Crystal	Symmetry	Method	Formation energy [eV/atom]	experiment
yttrium sesquiselenide	R$\bar{3}$c, rhombohedral	r2SCAN+rVV10	-2.16	-
GaNi$_{2}$Ti$_{3}$	Fd$\bar{3}$m, cubic	r2SCAN	-0.44	-
magnesium germanium phosphide	P$\bar{4}$m2, tetragonal	r2SCAN	-0.33	-
SnMg$_{2}$Te$_{4}$	I$\bar{4}$, tetragonal	r2SCAN+rVV10	-0.63	-
Ti$_{5}$Zr$_{3}$Bi$_{8}$O$_{28}$	P1, triclinic	r2SCANh	-2.49	-
rock-salt ZrC	Fm-3m	r2SCAN	-1.00	formation enthalpy = -44.1 kcal/mol, or -0.956 eV/atom (298 K)
Ba4Zn4Sn18Ge	I-43m	r2SCAN	-0.33	-
Ga$_{2}$Si$_{2}$As$_{2}$TeSe	P3m1, trigonal	vdW-DF3-opt2	-0.21	-
Co$_{5}$B$_{16}$	Pmma, orthorhombic	r2SCAN	-0.11	-
SrK$_{3}$O	Cmcm, orthorhombic	r2SCAN	-1.10	-
InScNaKO$_{4}$	R3m, rhombohedral	r2SCAN	-2.45	-
ZnC3H9P2O6N·H2O	P-1	HSE06+D3	-0.99	-
Be$_{2}$LiCsI$_{3}$BrCl$_{2}$	C2, monoclinic	r2SCAN+rVV10	-1.34	-
iron palladium	I4$_{1}$/amd, tetragonal	r2SCAN	-0.07	-
CuNaO	C2/m, monoclinic	r2SCAN	-1.04	-
Sb$_{12}$SiO$_{20}$	I23, cubic	HSE06	-1.34	-